| Formula | Space group | System | Theory | Remark | Result |
|---|---|---|---|---|---|
| LuPtAl | Pnma | (010) surface, 8.7 Å film | HSE | - | density of states within about 0.2 eV of the Fermi energy 0.433 states/eV per atom |
| (010)-oriented TlAgS surface | Pnma | slab thickness = 8.7 Å | DFT-LDA | - | VBM depth below vacuum 5.26 eV |
| TiCo3Al2 | Cmmm | neutral Ti vacancy, 36-atom cell, from the pure elements | r²SCAN | doubtful: it includes the strain energy of another functional's geometry | formation energy 3.94 eV |
| Co₂Fe₂SiGe | Pmn2₁ | - | PBEsol+DMFT | - | largest screened d-shell local moment in the paramagnetic phase 1.753 μ_B; largest unscreened (instantaneous) d-shell local moment 2.278 μ_B; quasiparticle mass renormalisation 3.074 |
| Sr2Ag4In3Al | P-4m2 | neutral Al-on-Ag antisite (site 3 of 3), 30-atom cell | r²SCAN+SOC | - | density of states within about 0.4 eV of the Fermi energy 0.462 states/eV per atom |
| RbSiH3 | P21/m | (001) surface, 13.2 Å film | TASK | - | electron affinity 1.06 eV |
| Ir₄V₂Ti₂ScY | C222 | - | WC | - | computed bandgap 0.00 eV |
| Au₄Fe | - | (101) thin film, ~8 Å slab cut parallel to {551} of the cubic parent structure, with Cu occupying the outermost Au sites | DFT-LDA | - | density of states within about 0.2 eV of the Fermi energy 0.672 states/eV per atom; spin polarization P close to the Fermi level -48.31 %; highest spin magnetic moment among all atomic sites 2.923 μ_B |
| chalcopyrite MgSiP2 | I-42d | Hf substituting for Mg, 1 in 10 | DFT-LDA | - | net spin magnetisation per cell 0.000 μ_B; highest spin magnetic moment among all atomic sites 0.000 μ_B |
| Hf₂AsP | R3m | - | HSE | doubtful: it includes the strain energy of another functional's geometry | E_form -1.32 eV/atom |
| Sr4SnS5 | I4/m | - | DFT-LDA | - | strong optical absorption onset E_onset at 10 μm⁻¹ 1.646 eV; refractive index at 193 nm 1.929; k at 193 nm 1.480 |
| AlLuMgO₄ | R3m | neutral missing O atom (VO) (next to 1 Al), periodic cell with 28 atoms | r²SCAN | - | max. displacement of host atoms 0.096 Å |
| Ni₂Zr₂P₃ | P1̄ | Au incorporated on the Ni sublattice (AuNi) (site 1 of 2), substitution level 1/8 | r²SCAN | - | a-axis lattice constant 3.680 Å; b 7.037 Å; c-axis length 8.881 Å; average nearest-neighbor distance at the 4-coordinate dopant site 2.411 Å; atomic volume change ΔΩ/Ω0 2.398 % |
| In₃Rh₂La₃ | P31m | - | GGA-PBEsol | - | density of states within about 0.4 eV of the Fermi energy 0.748 states/eV per atom |
| (110)-oriented AlRu₂W surface | P4/mmm | slab thickness = 8.4 Å | vdW-DF2 | - | computed bandgap 0.00 eV |
| (010)-oriented Sc₆SiSe₅ surface | C2/m | slab thickness = 17.2 Å | r²SCAN+D3(BJ)-ATM | - | surface energy 1.06 J/m2 |
| NiCo₃Ti₂ | R3̄m | - | HSE | doubtful: the cells may be in different spin or electronic states, so their differences needn't come from the stated change | density of states within about 0.4 eV of the Fermi energy 0.879 states/eV per atom |
| RhSnTe | P21/c | (100) surface, 11.8 Å film | HISS+SOC | - | computed Eg (direct) 0.681 eV |
| (100)-oriented MnMgSi surface | P4/nmm | slab thickness = 3.8 Å | HSE | doubtful: the result may owe much to the strain of another method's geometry | magnetic moment 1.25 μ_B/atom |
| Pd₂Nb | - | (010) thin film, ~10 Å thick, outermost Pd replaced by Ni | HSE12 | - | density of states within about 0.2 eV of the Fermi energy 0.468 states/eV per atom |
| La₇Sr | Immm | - | r²SCAN | - | computed bandgap 0.00 eV |
| Zr₆N₆Te₂S | P3̄1m | - | GGA-PBEsol | - | average volume per atom 15.7 Å³ per atom |
| (100)-oriented orthorhombic GaLuO₃ surface | - | slab thickness = 11.0 Å | SOGGA | - | electron affinity 3.60 eV |
| CdTlNaTe₂ | C2/m | In incorporated on the Cd sublattice (InCd), substitution level 1/6 | HSE | - | computed largest spacing between adjacent energy levels near the Fermi level 0.750 eV; computed E_gap (HOMO-LUMO) 0.000 eV |
| CaPtZnAl2 | I4mm | - | r²SCAN+SOC | - | density of states within about 0.4 eV of the Fermi energy 0.457 states/eV per atom |
| (100)-oriented Al₃V₅ surface | I4̄m2 | slab thickness = 5.5 Å | WC | - | electron work function 4.15 eV |
| (100)-oriented FeLiO₃ surface | Pnna | slab thickness = 4.8 Å | r²SCAN+rVV10 | not the ground state | electron affinity 6.37 eV |
| Bi₂Ag₉Y | C2/m | - | HISS | - | density of states within about 0.4 eV of the Fermi energy 0.363 states/eV per atom |
| VNCl₄ | P1̄ | O incorporated on the N sublattice (O_N), substitution level 1/6 | r²SCAN+rVV10 | doubtful: differences from other cells or methods may come from unequal k-meshes, smearings or other settings | highest spin magnetic moment among all atomic sites 0.840 μ_B |
| CaSnO₃ (calcium tin oxide) | R3̄ | Fe incorporated on the Sn sublattice (FeSn), substitution level 1/8 | HSE | - | substitutional energy 2.41 eV |
| InAl₂Sn₃Ba₆ | Cm | - | vdW-DF | doubtful: it includes the strain energy of another functional's geometry | E_form -0.38 eV/atom |
| Sn₃Pd₄SrBa₂ | P4̄m2 | neutral Pd-on-Sn antisite (PdSn) (4-fold site), periodic cell with 30 atoms | GGA-PBEsol | - | density of states within about 0.4 eV of the Fermi energy 0.580 states/eV per atom |